N-substituted t-phase ZrO2 (space group P42/nmc), 6.25% of anion sites N, 3.12% of O sites vacant for charge compensation, σ = 0, Zr32O58N4 supercell
functional: r2SCAN+rVV10
remark: this method missed its lab check
average clamped static dielectric constant: 42.6
lowest principal low-frequency permittivity at constant strain, electronic plus ionic: 21.5
middle eigenvalue of the static dielectric tensor at fixed strain: 48.5
largest principal low-frequency dielectric constant, clamped (fixed strain): 57.8

InF3(01-12) slab, reaction In(C2H5)* + F* + C2H6(g) → In(C2H5)2* + HF(g) at a top In atom (originally bonded to 6 F), 1.17 nm² surface cell
functional: r2SCAN+rVV10
remark: not checked against measurements; a state may be metastable
reaction energy of the ligand's uptake: 2.22 eV

atomic Br adsorbed on Mo(111)
functional: rev-vdW-DF2
nearest surface Mo distance from adsorbate Br: 2.63 Å

silicon (100) surface, 2×1 dimer reconstruction, with one hydrogen atom on each dimer atom, SiH3Cl adsorbed, 1.18 nm² supercell
functional: r2SCAN+rVV10
difference in cell dipole moment, after minus before adsorption (positive if its positive end points outward): -0.13 e Å
zero-point vibrational energy correction to E_ads: 0.03 eV
adsorption entropy ΔS_ads at 250 °C and 1 bar, harmonic approximation: -135 J/(mol K)

one antimony atom on an unsupported, defect-free monolayer of 1H-WS2, as adsorbed, periodic sheet model with 81 atoms
functional: HSE06+rVV10 on r2SCAN+rVV10 geometries
top filled electronic level, measured from the vacuum level on the side where the atom sits: -5.77 eV
ε_LUMO relative to E_vac on the atom's side: -3.81 eV

pristine TiN(100), reaction MoCl5 → MoCl4* + Cl* at a full inhibitor layer of bis(dimethylamino)dimethylsilane (bound by SiMe2(NMe2)2 → SiC4H12N* + C2H6N*; 1.1 per nm²), less one molecule per cell,, 1.78 nm² surface unit cell, gas-phase pressure of 10 Pa
functional: transition-state theory on rev-vdW-DF2//r2SCAN+rVV10
remark: not checked against measurements; the product can fall back, so it assumes a further step that takes 1 s; with estimated vibrations
log10 of the net rate per site in s⁻¹ at 250 °C, for this reaction in the absence of competing ones: 2.9
log10 of the net rate per site in s⁻¹ at 400 °C, for this reaction in the absence of competing ones: 2.4
log10 of the net rate per site in s⁻¹ at 550 °C, for this reaction in the absence of competing ones: 2.0

C54 TiSi2(001) under a thin melt-quenched SiOCH layer, layer of 53 atoms per nm², mean of 2 samples, 157 Å² surface cell, with a the shortest axis and c the longest
functional: r²SCAN
remark: not checked against measurements; a learned potential made the layer; the bare face reconstructs in this cell
share of surface-reflected electrons that conserve k∥: 0.31
fraction of electrons undergoing interband reflection: 0.55

the gas-phase reaction CrO3 → CrO2 + O
functional: a collision-limit estimate on r2SCAN-D4//PBE0-D3(BJ)
remark: not checked against measurements
upper bound on log10(k∞/s⁻¹) at 200 °C: -35.7
upper bound on log10(k∞/s⁻¹) at 300 °C: -26.3
upper bound on log10(k∞/s⁻¹) at 400 °C: -19.7